At the r²SCAN level, quaternary Heusler VFeCoAl (F-43m, No. 216) shows a density of states at the Fermi energy of 0.35 per eV per atom.

According to r²SCAN, tetragonal NbNiRuZn (I-4m2, No. 119) has a density of states at the Fermi energy of 0.37 per eV per atom.

At the r²SCAN level, orthorhombic MoPd6Pt (Amm2, No. 38) shows a density of states at the Fermi energy of 0.82 per eV per atom.

According to r²SCAN, orthorhombic YbNiGe (Pnma, No. 62) has a density of states at the Fermi energy of 1.08 per eV per atom.

At the r²SCAN level, trigonal K3Ag2PbF9 (P-3m1, No. 164) shows a density of states at the Fermi energy of 0.28 per eV per atom.

According to r²SCAN, Au3GaSn (C2/m) has a density of states at the Fermi energy of 0.32 per eV per atom.

At the r²SCAN level, monoclinic ScHf3Ni4 (Pm, No. 6) shows a density of states at the Fermi energy of 0.66 per eV per atom.

At the r²SCAN level, tetragonal Ta4ZnB (P4/mcc, No. 124) shows a density of states at the Fermi energy of 0.49 per eV per atom.

At the r²SCAN level, tetragonal RuZnGe4 (I4/mcm, No. 140) shows a density of states at the Fermi energy of 0.11 per eV per atom.

According to r²SCAN, rhombohedral YAgAl4Ge2 (R-3m, No. 166) has a density of states at the Fermi energy of 0.18 per eV per atom.

At the r²SCAN+U level, Tl2SrV3F12 (C2/m) shows a density of states at the Fermi energy of 0.21 per eV per atom.

At the r²SCAN level, monoclinic CoNi2 (C2/m, No. 12) shows a density of states at the Fermi energy of 1.19 per eV per atom.

According to r²SCAN, hexagonal Ca3CoIn3Sn2 (P-62m, No. 189) has a density of states at the Fermi energy of 0.24 per eV per atom.

According to r²SCAN, rhombohedral CaAu8Sn3 (R3m, No. 160) has a density of states at the Fermi energy of 0.28 per eV per atom.

At the r²SCAN level, Ti2Fe2Ru2GaAl (P-4m2) shows a density of states at the Fermi energy of 0.28 per eV per atom.

According to r²SCAN, Sc6Ni5Rh (Cmmm) has a density of states at the Fermi energy of 0.63 per eV per atom.

According to r²SCAN, Ca3TiNb3N8 (R-3m) has a density of states at the Fermi energy of 0.17 per eV per atom.

According to r²SCAN+rVV10, monoclinic Na3Ce2PaSe6 (C2/m, No. 12) has a density of states at the Fermi energy of 0.52 per eV per atom.

At the r²SCAN level, monoclinic YMg3Sn6 (P2_1/m, No. 11) shows a density of states at the Fermi energy of 0.36 per eV per atom.

At the r²SCAN+rVV10 level, monoclinic La5AsTe5 (C2/m, No. 12) shows a density of states at the Fermi energy of 0.39 per eV per atom.

According to r²SCAN, cubic TaFe4Al (F-43m, No. 216) has a density of states at the Fermi energy of 0.52 per eV per atom.

According to r²SCAN, rhombohedral Ba2SrBiO6 (R-3, No. 148) has a density of states at the Fermi energy of 0.58 per eV per atom.

At the r²SCAN+rVV10 level, trigonal Y3SbAs2 (P-3m1, No. 164) shows a density of states at the Fermi energy of 0.11 per eV per atom.

At the r²SCAN level, orthorhombic Sc2GaP (Cmcm, No. 63) shows a density of states at the Fermi energy of 0.47 per eV per atom.

According to r²SCAN, monoclinic Sr2Pd6BiSb (C2/m, No. 12) has a density of states at the Fermi energy of 0.41 per eV per atom.

According to r²SCAN, HfTi3N2 (C2/m) has a density of states at the Fermi energy of 0.66 per eV per atom.

According to r²SCAN, cubic Hf3Si (Pm-3n, No. 223) has a density of states at the Fermi energy of 1.09 per eV per atom.

At the r²SCAN level, SrMg3Zn (P21/m) shows a density of states at the Fermi energy of 0.49 per eV per atom.

At the r²SCAN level, MgIrSn3 (C2/m) shows a density of states at the Fermi energy of 0.32 per eV per atom.

At the r²SCAN level, tetragonal La2NiIr4Ga3 (P-4m2, No. 115) shows a density of states at the Fermi energy of 0.56 per eV per atom.

At the r²SCAN level, monoclinic La3Pt2Si4 (C2/m, No. 12) shows a density of states at the Fermi energy of 0.45 per eV per atom.

At the r²SCAN level, Li4AgNp3Se8 (R-3m) shows a density of states at the Fermi energy of 0.23 per eV per atom.